Formula  Space group  Method  Density [g/cm³]  Mean distance to the nearest neighbour [Å]  Lattice constant a [Å]  Lattice constant b [Å]  Lattice constant c [Å]  Mean distance from the Cs site to its 12 nearest neighbours [Å]
CsLiTa2O6  Pmm2  GGA-PBEsol  5.575  1.976  3.829  7.595  6.121  3.351